α-cristobalite SiO2(101) with 4.9 single silanols per nm², band of the bend of OH bonded to Hf (mixed with the torsion of OH bonded to Si; one mode per cell) at the reacting site after the step Hf-O-H* + ZrCl4 → Hf-O-ZrCl3* + HCl (earlier: HfCl4 binds at O-H and loses Cl as HCl, then H2O replaces the grafted group's Cl with OH, releasing HCl (three times)), 1.6 nm² cell / r2SCAN+rVV10 (remark: the product may have lower forms) / relative contribution of the named vibration to the band 67 %